Simulation summary

amorphous 5:1:3 indium-gallium-zinc oxide, O atom (bonded to 2 In, 1 Ga and 1 Zn at 1.84 to 2.44 Å), defect-free, melt-quenched sample 2 / LAK on r2SCAN geometries (remark: such values missed their lab check; a learned potential made the glass) / ¹⁷O quadrupolar coupling constant C_Q -3.76 MHz
amorphous InGaZnO4 of low density (5.53 g/cm³), 13 non-hydroxyl O atoms (those within 4 Å of the defect) at interstitial H (charge +1; as a hydroxyl; nearest metals Zn at 2.5 Å, Ga at 2.5 Å, Zn at 2.5 Å, Ga at 2.7 Å and Zn at 3.0 Å) / r²SCAN (remark: not checked against measurements; a learned potential made the glass; without the cell's charged background, about 0.2 eV higher per unit of positive charge) / mean initial-state chemical shift in O 1s binding energy with respect to the same sites in the defect-free host 0.20 eV
2L HfSe₂ with antiparallel AbC-AcB stacking order, 2 GPa pressure applied perpendicular to the layers, first letter is the lowest site, anion sites in capitals / HSE06 on r2SCAN+rVV10 geometries (remark: not checked against measurements) / theoretical band gap 1.22 eV
Co(0001), with a full layer of H in fcc hollows, band of the in-plane vibration of H bonded to three Co (the 2nd highest in wavenumber of 4 such; 19 modes per cell), cell area 0.8 nm² / PBEsol (remark: such values missed their lab check in r2SCAN+rVV10) / intensity-weighted centroid of the harmonic frequencies 1058 cm⁻¹
cubic Rh in Fm3̄m, freestanding (111) thin film (t = 0.66 nm), 3 atomic layers thick, top surface covered by an ordered hydrogen overlayer at 8 atoms nm⁻² / PBEsol on rescaled r2SCAN geometries (remark: not checked against measurements) / [E(slab + n H) − E(slab) − (n/2) E(H₂)]/n without ZPE -0.63 eV
aqueous VO(OH)₂-OVO(OH)₂ + HCl reaction (V–O cleavage, V₂O₅ cluster model), 1 M pre-complexed etchant, +3 explicit H2O, new metal-ligand bond forms first / ωB97M-V/C-PCM//B3LYP-D4 (remark: this method missed its lab check; the metal has fewer neighbors than in many solids, so may react far more easily than its film; the metal may hold too few waters; ωB97M-V's barriers on metals are below measured ones; forms with a further bridge, which can be much lower, were left out) / Gibbs free energy of activation ΔG‡ at 25 °C for the greatest climb from the reactants or any previously reached minimum 53.5 kJ/mol / per-bond log10 TST rate (rate in s⁻¹) for 1 M preassociated etchant at T = 25 °C 3.4
w-AlN, Si(N), spin-polarized, total moment 2 μB at charge state +1 and 1 μB at charge state 0 / r²SCAN (remark: such barriers missed their lab check, and real ones can be far lower) / Marcus-theory energy barrier to electron capture, initial charge +1 1.98 eV / non-radiative hole-capture barrier by Marcus theory, starting from charge state 0 0.34 eV
pair of neutral F and Ge atoms in vacuum, lowest state found, referenced to the free atoms / scalar-relativistic Hartree-Fock (remark: not checked against measurements) / potential energy of interaction with the atoms 1 Å apart 38.51 eV / potential energy of interaction with the atoms 1.1 Å apart 19.92 eV / potential energy of interaction with the atoms 1.2 Å apart 9.117 eV / potential energy of interaction with the atoms 1.3 Å apart 2.953 eV / potential energy of interaction with the atoms 1.4 Å apart -0.462 eV / potential energy of interaction with the atoms 1.5 Å apart -2.255 eV
am-SiO₂ with a surface concentration of 4.1 Si-CH₃ moieties per nm², C atom (in a molecule with no bond to the surface; bonded to 3 H and O; one of 3 alike) of intact adsorbed SiPh(OMe)3, areal coverage of 0.69 per square nanometer / r2SCAN ΔSCF on r2SCAN+rVV10 geometries (remark: its lab check passed, but had no case like this; one small patch, and a learned potential made the glass) / BE(C 1s) relative to E_vac of the surface prior to adsorption (single-line experimental calibration) 291.48 eV
gas-phase dissociative ionization e⁻ + AsH2(OMe) → AsH(OMe)⁺ + H + 2 e⁻ / B2GP-PLYP-D3(BJ)//ωB97X-D3(BJ) (remark: not checked against measurements) / 0 K thermochemical threshold energy 10.75 eV
unsupported (011) nanosheet comprising 8 cationic layers of orthorhombic Pca21-HfO₂, P ∥ c, OH⁻(ads) on the P+ face and H⁺(ads) on the P− face, 1 of each per 37 Å² cell / r2SCAN+rVV10 (remark: not checked against measurements) / deviation of the cation interplanar spacing d_7,8 from its bulk value (planes indexed from the surface with positive polarization charge) -9.8 %
gaseous SF6, name: sulfur hexafluoride / ωB97M-V//ωB97X-D3(BJ) / change in cation energy upon optimization from the neutral structure to loosely bound fragments -1.34 eV
a-Al₂O₃ functionalized with OH at 7.2 groups/nm², Si atom (bonded to H and 3 N) of intact adsorbed SiH(NMe2)3, areal coverage of 0.90 per square nanometer / PBEsol ΔSCF on r2SCAN+rVV10 geometries (remark: not checked against measurements; one small patch, and a learned potential made the glass; the surface is metastable, as it has a lower form) / core-level Si 2p3/2 binding-energy shift (relative to Si bonded to H and 3 N in gaseous SiH(NMe2)3) 0.82 eV
Hf₂Si₂O₅N₂ (amorphous), reaction Hf-N + H2O → Hf-OH + H-N of one molecule with one Hf-N bond, at one 2.17 Å bond picked as typical, with the attacked Hf bonded to 3 N and 5 O, and the leaving N to 1 Si and 3 Hf at angles of 90°, 109° and 125° to the bond, before the molecule comes / r2SCAN+rVV10 (remark: a learned potential made the glass) / Bader atomic charge Q of the attacked hafnium centre 2.52 e / QTAIM charge of the leaving N atom -1.97 e
Si(CH₃)(OH)* on Ru(0001) / rev-vdW-DF2 / net Bader charge of the adsorbate 0.32 e / work function change upon adsorption at one adsorbate per 1.02 nm² -0.63 eV / harmonic ν_max of the adsorbate 3601 cm⁻¹
C2 adsorbed on N-terminated ε-TaN(10-11) / optB88-vdW//rev-vdW-DF2 (remark: the same calculation in rev-vdW-DF2 missed its lab check) / ΔE_form (ref. CH₄(g) and H₂(g)) 2.34 eV
amorphous indium zinc oxide with an atomic In:Zn ratio of 1:2, O atom (bonded to 1 In and 3 Zn; 3.79 Å from the defect) at an O vacancy (charge +2; the missing O was bonded to 1 In and 3 Zn; nearest metals In at 2.3 Å, Zn at 2.4 Å, Zn at 2.5 Å, Zn at 2.7 Å and Zn at 3.3 Å) / LAK on r2SCAN geometries (remark: such values missed their lab check; a learned potential made the glass) / ¹⁷O quadrupolar coupling constant C_Q 2.11 MHz
diffusion of subsurface C toward the Co/Si-terminated CoSi(100) surface, 1.3 carbon atoms per square nanometer, reaching the best surface site from the best buried site no deeper than 2.15 Å / RPBE + harmonic transition-state theory on rescaled rev-vdW-DF2 geometries and vibrations (remark: not checked against measurements; almost no barrier, so only a formal rate) / log10 of the rate coefficient in 1/s at 200 °C 13.0 / log10 of the rate coefficient in 1/s at 300 °C 13.0 / log10 of the rate coefficient in 1/s at 400 °C 13.0
gas-phase reaction AlH2(CH3O) → AlH3 + HCHO / RPBE//PBE0-D3(BJ) (remark: the same calculation in ωB97M-V missed its lab check) / enthalpy of reaction at 298 K 192.2 kJ/mol
amorphous 1:1:2 indium-gallium-zinc oxide, defect-free, melt-quenched sample 4 / r2SCAN ΔSCF (remark: such values missed their lab check; a learned potential made the glass) / shift of the mean ΔBE (O 1s − In 3d) from its value in crystalline In₂O₃ 0.13 eV / shift in the mean binding-energy separation (O 1s minus Ga 2p) with respect to crystalline β-Ga₂O₃ -0.09 eV / shift of the mean ΔBE (O 1s − Zn 2p) from its value in crystalline ZnO -0.34 eV
amorphous 4:2:3 indium-gallium-zinc oxide, O atom (bonded to 1 In and 2 Ga; 3.89 Å from the defect) at interstitial H (charge +1; as a hydroxyl; nearest metals Zn at 2.5 Å, Zn at 2.5 Å, In at 2.5 Å, Ga at 2.8 Å and Ga at 2.8 Å) / r²SCAN (remark: not checked against measurements; a learned potential made the glass; without the cell's charged background, about 0.2 eV higher per unit of positive charge; with the core hole its sign may differ) / ΔEB(O 1s, initial state) with respect to the pristine-film O average -0.18 eV / O 1s binding energy shift without final-state effects, relative to the same atom in the absence of the defect -0.02 eV
the reaction MoO3* → MoO2* + O* on Mo(321) / harmonic transition-state theory on RPBE//rev-vdW-DF2 / log10 of the forward rate coefficient in s⁻¹ at 200 °C 7.9 / log10 of the forward rate coefficient in s⁻¹ at 300 °C 8.8 / log10 of the forward rate coefficient in s⁻¹ at 400 °C 9.4 / log10 kb (s⁻¹ per site, unit coverages) at 300 °C 2.9 / log10 of the reaction probability per gas-surface collision at 300 °C 0.0
cubic GaAs, B(Ga)-Hᵢ complex, in the q = +1 charge state / r²SCAN / Bader effective charge of an individual As atom at a distance of 1.2 Å from the defect center -0.11 e / average Bader charge of 2 As atoms 2.6 Å from the defect center -0.53 e / Bader effective charge of an individual Ga atom at a distance of 3.2 Å from the defect center 0.65 e / Bader effective charge of an individual As atom at a distance of 3.3 Å from the defect center -0.53 e / average Bader charge of 2 Ga atoms 3.4 Å from the defect center 0.66 e / average Bader charge of 2 Ga atoms 3.6 Å from the defect center 0.67 e
DEA reaction of an isolated Mo(N₂) molecule yielding Mo⁻ and neutral N₂ / r2SCAN-D4//ωB97X-D3(BJ) (remark: not checked against measurements) / 0 K thermochemical threshold energy -0.31 eV
polar orthorhombic (Pca21) ZrO2 with Sr on 3.12% of the cation sites and compensating vacancies on 1.56% of the O sites, (111) film at +1% biaxial strain, one quasi-random Zr31SrO63 cell, single domain, axis 1 the long one and 3 along the polarization as counted from fluorite / PBEsol (remark: not checked against measurements) / second-order elastic constant C44 75 GPa / second-order elastic constant C55 69 GPa / second-order elastic constant C66 100 GPa
unsupported ultrathin film of alpha-phase Ga₂O₃ (corundum, R3̄c) consisting of 4 cation layers parallel to (112̄0), indices in the a, b, c = 5.0, 5.0, 13.4 Å setting, adsorbate-free / r2SCAN+rVV10 (remark: not checked against measurements; it may have no barrier to the lower form; only metastable) / mean bond length in cation plane 1 from the higher-E_vac surface 1.938 angstrom / mean bond length in cation plane 2 from the higher-E_vac surface 1.983 angstrom / mean bond length in cation plane 3 from the higher-E_vac surface 1.966 angstrom / mean bond length in cation plane 4 from the higher-E_vac surface 1.931 angstrom
4H polytype of SiC (P6₃mc) with arsenic substituted for 6.25% of its silicon atoms (3.0×10²¹ dopants per cm³), r2SCAN cell dimensions of the dopant-free crystal, periodic neutral dopants, k site 4-fold coordinated by C, local point group 3m, spin-orbit effects excluded / LAK on r2SCAN geometries (remark: not checked against measurements; another form is close in energy, and other methods may prefer it) / doping-induced shift of the lowest level of the split conduction band edge -0.200 eV / spectral weight of the lowest level of the split conduction band edge 81 % / doping-induced shift of the second-lowest level of the split conduction band edge 0.045 eV / spectral weight of the second-lowest level of the split conduction band edge 13 %
pair of neutral Cr and Tl atoms in vacuum, lowest-energy spin-unrestricted solution found / scalar-relativistic MP2 (remark: unlike r2SCAN's) / net number of unpaired electrons at 1.2 Å 3 / net number of unpaired electrons at 1.4 Å 7 / net number of unpaired electrons at 1.6 Å 7 / net number of unpaired electrons at 1.8 Å 7 / net number of unpaired electrons at 2 Å 7
tetragonal (P42/nmc) ZrO₂ co-doped with 12.5 at.% La and 12.5 at.% Ta (cation basis), zero pressure, one Zr₂₄La₄Ta₄O₆₄ SQS / HSE06 (remark: not checked against measurements; the tetragonal cell is distorted, and is tetragonal only on average) / short lattice constant of the pseudocubic cell 5.151 angstrom / intermediate-length cell edge in the pseudocubic setting 5.170 angstrom / largest pseudocubic lattice parameter 5.294 angstrom
polar orthorhombic (Pca21) ZrO₂, biaxial strain +2% in the (001) film plane, domain-wall-free switching through Pbcm with oxygen anions penetrating the cation planes / PBEsol (remark: the same calculation in r2SCAN+rVV10 missed its lab check; real films switch at far lower fields) / forward intrinsic coercive field (maximum-slope estimate from the switching path) 13.9 MV/cm / intrinsic coercive field from max. dE/dP along the path, backward switching 13.9 MV/cm
AlF* → Al* + F* on IrAl(110) (Al/Ir termination) / harmonic transition-state theory on rev-vdW-DF2 (remark: this method missed its lab check on barriers) / log10 of the forward rate coefficient in s⁻¹ at 200 °C -6.2 / log10 of the forward rate coefficient in s⁻¹ at 300 °C -3.0 / log10 of the forward rate coefficient in s⁻¹ at 400 °C -0.7 / log10 kb (s⁻¹ per site, unit coverages) at 300 °C 11.1 / log10 of the reaction probability per gas-surface collision at 300 °C 0.0
wurtzite ZnO in P63mc, F on O's site next to a vacancy of Zn, charge 0, spin 1/2, about C1 symmetry, nucleus: Zn with 4 O at 1.94 to 2.00 Å, 2.0 Å from the atom with the most spin, the higher in isotropic coupling's size of 2 such / HSE06 / zinc-67 nuclear quadrupole coupling constant (NQCC) 16.4 MHz / nuclear quadrupole coupling asymmetry η 0.34 / Voronoi spin population of the atom 0.006 electrons / l = 0 projected spin population in the atom's PAW sphere -0.005 electrons / p-projected spin magnetization within the atom's PAW sphere -0.006 electrons / d-orbital spin population in the atom's PAW sphere 0.017 electrons